DFT results

PBEsol gives YZrIn (space group I4mm) a room-temperature resistivity of 41.1 uOhm cm.
PBEsol predicts that Nb4CN3 (space group Pmm2) has a room-temperature resistivity of 20.4 uOhm cm.